Calculated properties

Compound  Symmetry  System  Method  Remark  Result
tetragonal Cs2HfBrI5  I4mm  Te dopant on a Br site (Te_Br), 1-in-4 replacement  r2SCANh  -  computed widest gap near the Fermi level 1.543 eV; computed gap between filled and empty levels 0.969 eV; net spin moment of the cell 1 μB; largest spin moment on one atom 0.548 μB
orthorhombic ordered In0.6Ga0.4As0.6Sb0.4  Imm2  -  r2SCAN  -  lattice constant a 4.321 Å; lattice constant b 4.338 Å; lattice constant c 30.56 Å; density 5.521 g/cm³; mean distance to the nearest neighbour 2.615 Å; shortest distance between two atoms 2.527 Å
hexagonal ordered MnCoSi0.5Ge0.5  P-6m2  (11-20) facet, 4.0-Å-thick slab  PBEsol  -  mean distance to the nearest neighbour 2.417 Å; distance between the film's outermost nuclei 2.458 Å; shortest distance between two atoms 2.365 Å
rhombohedral Zr2GaC  R-3m  (11-20) facet, 4.9-Å-thick slab  PBEsol  -  density of states within about 0.2 eV of the Fermi level 0.749 states/eV per atom
tetragonal Na4H8InBO8Cl2  P-4m2  -  HSE06  -  volume 12 Å³ per atom
cubic SrMgLaIn  F-43m  (1 1 0) facet, 11.2-Å-thick slab  HSE06  -  computed band gap 0.0 eV
Ti2CGe  R-3m  neutral Ge-on-Ti antisite, 28-atom cell, from the pure elements  HSE06  doubtful: it includes the strain energy of another functional's geometry  formation energy 3.9 eV
cubic ScFeIrRh  F-43m  (1 1 0) facet, 8.7-Å-thick slab  PBEsol  -  surface energy 1.9 J/m²
MnIr5  -  (010)-oriented slab, around 11 Å in thickness  PBEsol  -  net magnetic moment 0.3 μB per atom
trigonal BaOsCoO6  P312  (11-20) facet, 10.2-Å-thick slab  PBEsol  -  largest spin moment on one atom 2.127 μB
Ga2TeSe  -  neutral Se vacancy in a sheet, 32-atom cell  r2SCAN  -  computed widest gap near the Fermi level 0.876 eV; computed gap between filled and empty levels 0.876 eV
orthorhombic CsNa2F3  Immm  (0 1 0) facet, 9.1-Å-thick slab  r2SCAN+SOC  -  ionization potential 6.4 eV